Simulation summary

Calculations on Ti3Ni5 (Amm2) with DFT (LDA) (remark: doubtful: it includes the strain energy of another functional's geometry) yield an enthalpy of mixing ΔH_mix with respect to pure P63/mmc titanium and P63/mmc nickel of -426.9 meV per atom.